Computed values

With HSE06 hybrid DFT, we obtain for K on Ga's site in wurtzite GaN (space group P63mc) (net spin 1 μB at charge +1 and 2 μB at charge 0) (remark: the spin is unsure; may be a broken-symmetry spin state; the carrier's state changes on the way, so the curve is extrapolated; the carrier changes its orbital on the way; from an extrapolated curve; such barriers missed their lab check, and real ones can be far lower) a classical capture barrier from the configuration-coordinate curves (electron capture at charge +1) of 1.45 eV.